HISS gives tetragonal AgBSe$_2$ (I$\bar{4}$2d) a calculated bandgap of 3.0 eV.
HSE06 hybrid DFT predicts that hexagonal Ca$_4$Ta$_2$O$_9$ (P6$_3$/m) has a cell volume per atom of 14 Å^3/atom.